## Zr₆CoGa₂ (space group P-62m, No. 189)
r²SCAN results
remark: the magnetic order is undecided
net spin moment: 0.14 Bohr magnetons per atom